Calculated properties

a-InGaZnO4 model prepared by cooling at 3 K/ps, O atom (bonded to 3 In and 1 Zn at 1.97 to 2.45 Å), quenched structure 8, no defects
functional: r²SCAN with semicore states
remark: such values missed their lab check; a learned potential made the glass; the sign means little, as η is near 1
electric quadrupole coupling constant C_Q of the O-17 nucleus: 1.83 MHz